DFT results

* Nb₂Se₃ (No. 11), in the unit cell of Sb₂Se₃: HLE17 near-Fermi-level density of states (DOS, window half-width ≈ 0.2 eV) 0.779 states/eV per atom
* Rh₅Nb (No. 65), biaxially strained by +2.4% in the (001) plane: r²SCAN+SOC near-Fermi-level density of states (DOS, window half-width ≈ 0.2 eV) 0.828 states/eV per atom, strain energy 20.86 meV atom⁻¹, mean in-plane stress σ∥ (positive = tensile) 9.159 GPa
* rock-salt ZrN (Fm-3m): r²SCAN-L near-Fermi-level density of states (DOS, window half-width ≈ 0.2 eV) 0.342 states/eV per atom, Fermi velocity averaged over the Fermi surface 9.930 10⁵ m/s
* ReTiSi (No. 189): HSE near-Fermi-level density of states (DOS, window half-width ≈ 0.2 eV) 0.181 states/eV per atom
* Cu₄IrTa (No. 216): PBEsol+SOC near-Fermi-level density of states (DOS, window half-width ≈ 0.2 eV) 0.242 states/eV per atom
* AgCu₄Y (No. 216): WC near-Fermi-level density of states (DOS, window half-width ≈ 0.2 eV) 0.579 states/eV per atom
* Ca2ZnPtN (P4/mmm): GGA-PBEsol near-Fermi-level density of states (DOS, window half-width ≈ 0.2 eV) 0.431 states/eV per atom, isotropic shear modulus μ (Hill approximation) 42.93 GPa, isotropic Young's modulus in the Voigt–Reuss–Hill (VRH) scheme 109.6 GPa, c11 144.0 GPa, c12 32.62 GPa, c13 53.93 GPa
* IrW (No. 123): LDA near-Fermi-level density of states (DOS, window half-width ≈ 0.2 eV) 0.431 states/eV per atom, Fermi velocity averaged over the Fermi surface 8.112 10⁵ m/s, direction-averaged Drude plasma frequency 7.540 eV, ab-plane unscreened plasma frequency 7.797 eV, Drude plasma frequency for light polarized along c 6.998 eV, mean ρ0 × λ over crystal directions 7.765 10⁻¹⁶ Ω m²
* NbTi₂Sb (No. 123): MS-PBEl near-Fermi-level density of states (DOS, window half-width ≈ 0.2 eV) 0.777 states/eV per atom, Fermi velocity averaged over the Fermi surface 3.287 10⁵ m/s
* Ni₅Co (No. 123): r²SCAN+rVV10 near-Fermi-level density of states (DOS, window half-width ≈ 0.2 eV) 1.062 states/eV per atom, spin polarisation near the Fermi level -75.60 %, largest on-site spin moment 1.985 μ_B
* SnSiC (No. 8), in the unit cell of GeSiC: GGA-PBEsol near-Fermi-level density of states (DOS, window half-width ≈ 0.2 eV) 0.240 states/eV per atom
* Sn₄Ag (No. 68): GGA-PBEsol (remark: doubtful) near-Fermi-level density of states (DOS, window half-width ≈ 0.2 eV) 0.472 states/eV per atom
* SnAu₅ (No. 155), under 20 GPa: rev-vdW-DF2 near-Fermi-level density of states (DOS, window half-width ≈ 0.2 eV) 0.248 states/eV per atom
* SnNi (No. 194): r²SCAN near-Fermi-level density of states (DOS, window half-width ≈ 0.2 eV) 0.501 states/eV per atom, Fermi velocity averaged over the Fermi surface 7.239 10⁵ m/s, direction-averaged Drude plasma frequency 7.139 eV, ab-plane unscreened plasma frequency 7.853 eV, Drude plasma frequency for light polarized along c 5.436 eV, mean ρ0 × λ over crystal directions 8.448 10⁻¹⁶ Ω m²
* PtNb₂ (No. 140), in the unit cell of Nb₂Co: TM near-Fermi-level density of states (DOS, window half-width ≈ 0.2 eV) 0.899 states/eV per atom
* NiAu2In (P4/mmm): LDA near-Fermi-level density of states (DOS, window half-width ≈ 0.2 eV) 0.554 states/eV per atom, Fermi velocity averaged over the Fermi surface 5.339 10⁵ m/s
* AlB2-type ZrB₂, +4.5% [112̄0]/[11̄00] shear strain: LDA near-Fermi-level density of states (DOS, window half-width ≈ 0.2 eV) 0.101 states/eV per atom
* NiNbSi (No. 189): mBEEF near-Fermi-level density of states (DOS, window half-width ≈ 0.2 eV) 0.709 states/eV per atom
* AuY₂Ge (No. 38): HSE near-Fermi-level density of states (DOS, window half-width ≈ 0.2 eV) 0.288 states/eV per atom, Fermi velocity averaged over the Fermi surface 4.653 10⁵ m/s
* Hf₂ScMgN (No. 123): LDA near-Fermi-level density of states (DOS, window half-width ≈ 0.2 eV) 0.446 states/eV per atom
* Cu₃Rh₂ (No. 166), biaxially strained by +0.5% in the (0001) plane: SG4 near-Fermi-level density of states (DOS, window half-width ≈ 0.2 eV) 0.863 states/eV per atom, strain energy 0.808 meV atom⁻¹, mean in-plane stress σ∥ (positive = tensile) 2.051 GPa
* TlHgF₆ (No. 2): HSE06+D3(BJ) near-Fermi-level density of states (DOS, window half-width ≈ 0.2 eV) 0.529 states/eV per atom
* PtGe₂ (No. 225): TM near-Fermi-level density of states (DOS, window half-width ≈ 0.2 eV) 0.436 states/eV per atom, Fermi velocity averaged over the Fermi surface 6.961 10⁵ m/s
* MoTiTe₄ (No. 187): rMS-RPBEl near-Fermi-level density of states (DOS, window half-width ≈ 0.2 eV) 0.242 states/eV per atom
* Zn₃Pd₂Sc (No. 99): mBEEF near-Fermi-level density of states (DOS, window half-width ≈ 0.2 eV) 0.380 states/eV per atom
* SnAl₃Ru₄ (No. 47), in the unit cell of Ru₄Al₃Ge: HISS+SOC (remark: doubtful: the k-mesh, or the interpolation on it, may be too coarse) near-Fermi-level density of states (DOS, window half-width ≈ 0.2 eV) 0.354 states/eV per atom
* La₂Y₂PSbBi₂ (No. 10): optB88-vdW near-Fermi-level density of states (DOS, window half-width ≈ 0.2 eV) 0.151 states/eV per atom
* CuY₂Lu (No. 123), in the unit cell of LaY₂Cu: PBEsol+SOC near-Fermi-level density of states (DOS, window half-width ≈ 0.2 eV) 1.551 states/eV per atom, Fermi velocity averaged over the Fermi surface 2.152 10⁵ m/s
* TaW2Mo (Immm), at 8 GPa: r²SCAN+D3(BJ)-ATM+SOC near-Fermi-level density of states (DOS, window half-width ≈ 0.2 eV) 0.357 states/eV per atom, Fermi velocity averaged over the Fermi surface 7.799 10⁵ m/s
* VGeP (P4/nmm): GGA-PBEsol near-Fermi-level density of states (DOS, window half-width ≈ 0.2 eV) 0.298 states/eV per atom, isotropic shear modulus μ (Hill approximation) 114.9 GPa, isotropic Young's modulus in the Voigt–Reuss–Hill (VRH) scheme 278.4 GPa, c11 316.0 GPa, c12 98.43 GPa, c13 56.23 GPa
* BiCa₂Sb₂ (No. 71), biaxially strained by +2.4% in the (100) plane: PBEsol+D3(BJ) near-Fermi-level density of states (DOS, window half-width ≈ 0.2 eV) 0.413 states/eV per atom, strain energy 6.353 meV atom⁻¹, mean in-plane stress σ∥ (positive = tensile) 1.482 GPa
* HfAlS (P4/nmm), on the lattice of HfGaS: rev-vdW-DF2 near-Fermi-level density of states (DOS, window half-width ≈ 0.2 eV) 0.350 states/eV per atom